{"compound": "Mn2BaSb2", "space_group": "I4/mmm", "method": "r2SCAN+rVV10", "D_calc [g/cm³]": 5.89, "decomposition energy (negative if stable) [meV/atom]": -83, "cohesive energy of the solid [eV atom⁻¹]": 3.68}
{"compound": "NpB6O12", "space_group": "C2/c", "method": "r2SCAN+rVV10", "D_calc [g/cm³]": 3.89, "decomposition energy (negative if stable) [meV/atom]": 33, "cohesive energy of the solid [eV atom⁻¹]": 6.68}
{"compound": "Pb2TiO4", "space_group": "P42/mbc", "method": "r2SCAN meta-GGA", "D_calc [g/cm³]": 7.67, "decomposition energy (negative if stable) [meV/atom]": 22, "cohesive energy of the solid [eV atom⁻¹]": 5.23}
{"compound": "ZnCl2", "space_group": "P4_2/nmc", "method": "r2SCAN+rVV10", "D_calc [g/cm³]": 3.20, "decomposition energy (negative if stable) [meV/atom]": -740, "cohesive energy of the solid [eV atom⁻¹]": 2.86, "experiment": "density 3.09 g/cm³ (β, calculated from lattice parameters); ZnCl2 (phase not stated): cohesive energy 2.67 eV per atom"}